We ran PET-OMat-S (machine-learned potential) on Co2 Sb1 in P4/nmm and found that its incompressibility is 98 GPa.
We ran PBE0@PBE on C1 N1 Na1 O1 in Cm and found that its calculated E_gap is 6.58 eV.
When germanium dioxide (GeO2) in P6_322 is calculated with GGA-PBEsol, the maximum phonon frequency at Γ (simulation cell) is 1033 cm^-1.
When Ba1 S3 Ta1 in P6_3/mmc is calculated with r2SCAN+rVV10 (remark: doubtful), the mean density of states in a window of roughly ±0.4 eV centred on EF is 0.234 states/eV per atom.
We ran r²SCAN on a (11-20)-oriented Hf1 O3 Pd1 surface in R-3 (film 8.2 angstroms in thickness) (remark: doubtful: the cells may differ in a second way, such as a distortion that only some of them made, so their differences needn't come from the stated change) and found that its CBM depth below vacuum is 5.25 eV.
We ran GGA-PBE on InGaAl2O6 in Cm and found that its direction-averaged hole mass mh (harmonic mean) is 2.901 mₑ and its E_mix (ref. GaAlO3 and InAlO3, both Cm) is -31.88 meV atom⁻¹.
When a neutral vacancy on the Na sublattice in La1 Na1 O1 Se1 in R3m (supercell size: 28 atoms) is calculated with DFT-LDA (remark: doubtful), the M_tot per cell is 0.467 μB and the largest single-site spin moment (m_max) is 0.095 μB.
We ran PBE+D3(BJ) on Ge on the In site in a sheet of indium monosulfide (InS) (25% Ge doping) (remark: doubtful) and found that its work function φ is 4.37 eV.